Calculations on CsAgCo2Br6 in C2/c, #15 with r2SCAN+U+rVV10 yield a maximum spin moment within an atomic sphere of 2.58 μB and an energy difference E_non-AM − E_AM between the most stable non-altermagnetic and altermagnetic orders of -0.7 meV per magnetic atom.